DFT results

BiZr4Te3 (Pmmn) was studied in r²SCAN+rVV10, where its computed SOC-corrected band gap equals 0.00 eV.
Within r²SCAN+U, Ca2Fe2O5 (Fmmm) is found to have an average Ca Bader charge of 1.59 e, an average Fe Bader charge of 1.81 e and an average O Bader charge of -1.36 e.
Within HSE06, Cs2Ca3F8 (C2/m) is found to have a computed minimum direct band gap of 8.16 eV and a computed SOC-corrected band gap of 8.05 eV.
HgAlIO6 (P-31c) was studied in r²SCAN shifted to the HSE06 gap, where its computed absorption edge offset above Eg equals 0.96 eV, its photon energy hν at the 10 per micron onset of direct absorption equals 4.26 eV, its absorption coefficient at 589 nm from direct transitions equals 0.00 per μm and its maximum theoretical PV efficiency for a 0.5-micrometer-thick absorber (direct absorption only) equals 0.9 %.
Y3MgRhIr2Sn2 (Amm2) was studied in r2SCAN, where its plasma frequency ωp equals 3.13 eV, its vF,rms equals 4.05 ×10⁵ m/s, its λ × ρ0 equals 21.9 ×10⁻¹⁶ Ω m², its minimum plasma energy ħω_p equals 1.93 eV, its maximum Drude plasma frequency equals 4.49 eV and its figure of merit ρλ along the optimal transport axis equals 10.9 ×10⁻¹⁶ Ω m².
La2Rh5B4 (Fmmm) was studied in r2SCAN, where its absorption cross section per unit volume of a small sphere in water from 400 to 700 nm equals 15 μm²/μm³ and its absorption cross section per unit volume of a small sphere in water from 700 to 1350 nm equals 4.5 μm²/μm³.
Within r2SCAN, Y2Zn5Al3 (P-4m2) is found to have an absorption cross section per unit volume of a small sphere in water from 400 to 700 nm of 13 μm²/μm³ and an absorption cross section per unit volume of a small sphere in water from 700 to 1350 nm of 5.1 μm²/μm³.
Within r2SCAN, SrYPd2P2 (P-3m1) is found to have a plasma frequency ωp of 3.91 eV, a vF,rms of 7.65 ×10⁵ m/s, a λ × ρ0 of 25.1 ×10⁻¹⁶ Ω m², a minimum plasma energy ħω_p of 0.51 eV, a maximum Drude plasma frequency of 4.77 eV and a figure of merit ρλ along the optimal transport axis of 16.8 ×10⁻¹⁶ Ω m².
Within HSE06, C19H14O4 (P-1) is found to have a computed VBM–CBM gap of 3.70 eV.
Within r²SCAN+U, Na2ZnFe(PO4)2 (P21/c) is found to have a nearest-neighbour bond length d(P–O) of 1.53 Å, a nearest-neighbour bond length d(Zn–O) of 1.96 Å, a nearest-neighbour bond length d(Fe–O) of 1.99 Å and a nearest-neighbour bond length d(Na–O) of 2.30 Å.
Within r2SCAN, Cs2KAl3F12 (R-3m) is found to have an electric field gradient Vzz at Cs of -5.10 ×10²¹ V/m², a η of the EFG at Cs of 0.00, a modulus of the cesium nuclear quadrupole coupling e²Qq/h of 0.423 MHz, a highest nuclear quadrupole resonance frequency of cesium of 0.091 MHz, an electric field gradient Vzz at K of 0.92 ×10²¹ V/m² and a η of the EFG at K of 0.00.
Within r2SCAN, TiIrCuZn (F-43m) is found to have an imaginary part of the dielectric constant due to interband transitions at 3 eV of 16 and an imaginary part of the dielectric constant due to interband transitions at 5 eV of 9.2.
TiSn(BO3)2 (R-3) was studied in r²SCAN shifted to the HSE06 gap, where its n(0) equals 2.20, its high-frequency relative permittivity equals 4.83, its index of refraction at 589 nm equals 2.33, its optical anisotropy Δn in the long-wavelength limit equals 0.047, its birefringence at 589 nm equals 0.026 and its Abbe number equals 9.9.
Within r2SCAN, Fr2TlZrOF5 (I4mm) is found to have a modulus of the zirconium nuclear quadrupole coupling e²Qq/h of 50.7 MHz, a highest nuclear quadrupole resonance frequency of zirconium of 15.2 MHz, an electric field gradient Vzz at O of -2.32 ×10²¹ V/m², a η of the EFG at O of 0.00, a modulus of the oxygen nuclear quadrupole coupling e²Qq/h of 1.44 MHz and a highest nuclear quadrupole resonance frequency of oxygen of 0.431 MHz.
NaLi6SbO6 (R-3m) was studied in r2SCAN, where its formation energy from the elements equals -1.99 eV/atom.
Y3Rh3In2Sn (Amm2) was studied in r2SCAN, where its incompressibility equals 109 GPa.